## Ru2BaO6 in No. 162
DFT-PBEsol results
cell volume per atom: 15 Å^3/atom